First-principles data

With DFT (LDA), we obtain for a neutral Ga-on-Cu antisite in 2H-CuGaO2 (space group P63/mmc) (32-atom cell, from the pure elements) (remark: doubtful: it includes the strain energy of another functional's geometry) a formation energy E_f of 0.0 eV. With DFT (PBEsol), we obtain for the (100) surface of YTiGe (space group P4/nmm) (8.0 Å film) an average nearest-neighbour interatomic distance of 2.729 Å, a geometric slab thickness excluding atomic radii of 6.035 Å and a shortest interatomic distance d_min of 2.616 Å. With DFT (PBEsol), we obtain for the (100) facet of orthorhombic rhodium ditelluride (RhTe2) (space group Pnnm, no. 58) (d_slab = 5.4 Å) a WF of 4.7 eV. Calculations on the (001) surface of PtSn4 (space group Ccce) (6.4 Å film) with DFT (PBEsol) yield an average nearest-neighbour interatomic distance of 2.638 Å, a geometric slab thickness excluding atomic radii of 4.949 Å and a shortest interatomic distance d_min of 2.623 Å. With DFT (PBEsol), we obtain for monoclinic LuYF6 (space group P2/m, no. 10) a unit-cell edge length a of 4.293 Å, a lattice parameter b of 3.886 Å and a c of 6.731 Å. With DFT (PBEsol), we obtain for the (110) facet of zinc-blende hafnium carbide (d_slab = 7.1 Å) a calculated minimum vertical band gap of 0.350 eV. With LAK, we obtain for a neutral S vacancy (next to 1 Hg and 3 Zn) in Hg2Zn2S3Se (space group P3m1) (32-atom cell) a calculated largest gap near E_F of 0.761 eV and a calculated E_LUMO − E_HOMO of 0.761 eV. Calculations on the (100) facet of monoclinic PdCoSi2 (space group P21, no. 4) (d_slab = 9.3 Å) with DFT (PBEsol) yield a density of electronic states g(E) within roughly 0.2 eV on either side of the Fermi level of 0.453 states/eV per atom. Calculations on Tl2ZnCl4 (space group P21) with PET-OMAD-S (machine-learned potential) yield an atomic volume of 28 Å3/atom. With r2SCAN+rVV10, we obtain for Br substituting for Te (3-fold site) in GeBi2Te4 (space group R-3m) (1 in 16) a unit-cell edge length a of 4.364 Å, a c of 41.46 Å, a mean dopant-site bond length (CN = 3) of 3.100 Å and a lattice volume change on a per-atom basis of -0.101 %. Calculations on the (11-20) surface of VGe2Sb (space group R3m) (5.5 Å film) with LDA+SOC yield a calculated energy gap of 0.0 eV. With DFT (PBEsol), we obtain for the (100) facet of tetragonal TaSiAs (space group P4/nmm, no. 129) (d_slab = 3.5 Å) an average nearest-neighbour interatomic distance of 2.467 Å, a geometric slab thickness excluding atomic radii of 3.161 Å and a shortest interatomic distance d_min of 2.341 Å.